DFT results

r²SCAN run on La2AsSe in Pmmn, neutral La vacancy (next to 2 As and 4 Se), 32-atom cell, from the pure elements (remark: doubtful) finished: defect formation energy = 3.11 eV
MS2 run on Fe12Ge3Si in Pm-3m finished: energy of formation = -0.17 eV per atom
r2SCAN+SOC run on AgGeSc in P-6m2, (11-20) surface, film 4.3 angstroms in thickness finished: density of states within about 0.2 eV of the Fermi level = 0.610 states/eV per atom
r²SCAN run on Ag2Cu7 in R-3, (11-20) surface, film 4.6 angstroms in thickness (remark: doubtful: the k-mesh, or the interpolation on it, may be too coarse) finished: work function = 4.47 eV
PBEsol run on Br6CoCs2Sc in P-3m1, (10-10) surface, film 6.6 angstroms in thickness finished: surface energy = 0.10 J/m²
LDA run on Mg2ScZn in P4mm, (110) surface, film 13.3 angstroms in thickness finished: density of states within about 0.2 eV of the Fermi level = 0.838 states/eV per atom
HSE06 run on Al5Ba4CaSn in P-6m2, Zn substituting for Sn, substitution level 1/4 finished: substitution energy = 2.02 eV
HSE06+D3(BJ) run on S3SeW2 in Pc, neutral S-on-W antisite (next to 4 S and 2 Se), 48-atom supercell, elemental reference states (remark: doubtful: it includes the strain energy of another functional's geometry) finished: defect formation energy = 5.89 eV